formula, space group, functional, result
Ni2Cu7, P-31m, SevenNet-l3i5 (machine-learned potential), Voigt–Reuss–Hill shear modulus 48.31 GPa; polycrystalline Young's modulus (Hill) 132.1 GPa; stiffness matrix element C11 254.3 GPa; stiffness matrix element C12 138.8 GPa; stiffness matrix element C13 113.1 GPa; stiffness matrix element C33 257.5 GPa
Fe2Ni5Mn, No. 139, PBEsol, N(E) within ~0.2 eV of EF 0.837 states/eV per atom; spin polarization near EF -14.82 %; maximum spin magnetic moment on a single atom 3.163 μB